Simulation summary

Q: What does r2SCAN give for CaSc<sub>2</sub>Te<sub>4</sub> [C2/m]?
A: The shear modulus is 23 GPa and the Young's modulus is 56 GPa.